Computed values

According to DFT-r2SCAN, Sc2ZrTi3Mn2P4 (space group Cm) (remark: doubtful) has a mean distance from Zr to its 5 nearest neighbours of 2.652 Å and a mean distance from Mn to its 5 nearest neighbours of 2.600 Å.